{"formula": "Ru-doped Σ11(113)[1-10] symmetric tilt grain boundary in bcc Mo", "case": "GB solute coverage = 1.01 atoms nm⁻²", "xc": "RPBE", "remark": "the same calculation in r2SCAN missed its lab check", "segregation energy from its most stable site in bulk Mo (negative if bound) (most stable site) [eV]": -1.00}